We ran DFT-HSE06 on a Si dangling bond (backed by two Si and one Ge, a centre of the Pb family) near the interface of SiO2 on strained Si0.5Ge0.5(001), lattice-matched in-plane to Si (0.9 Å into the Si0.5Ge0.5 from interface 1, total charge 0, reaction: Si• + H2O → Si-OH + H) (remark: one path at one site in one model; the bonds that change differ from those named; the released atom ends up bonded, not free; may include a change elsewhere in the stack; not checked against measurements) and found that its ETS − E(DB⁰) − E(H2O, gas) is 0.89 eV and its energy of the reaction-path end point relative to the neutral dangling bond and H2O at infinite separation is -0.26 eV.